First-principles data

Ag2SnTe3 in Cmc2_1, conduction-band electrons by r²SCAN+SOC (remark: The undoped crystal's own electrons and holes change the coefficient by 10 μV/K or more up to 10¹⁹ per cm³ at 600 K and up to 10²⁰ at 900 K, and the second set's often at heavier doping and lower temperature too. Those values hang on the gap, and on giving electrons and holes the same relaxation time. r2SCAN usually makes a gap too narrow. HSE06 gives these bands a gap of 0.38 eV) → 900 K Seebeck coefficient when doped to 1e+18 carriers per cubic centimeter -50 μV K⁻¹, 900 K Seebeck coefficient when doped to 1e+19 carriers per cubic centimeter -91 μV K⁻¹, 900 K Seebeck coefficient when doped to 1e+20 carriers per cubic centimeter -193 μV K⁻¹, 900 K Seebeck coefficient when doped to 1e+21 carriers per cubic centimeter -92 μV K⁻¹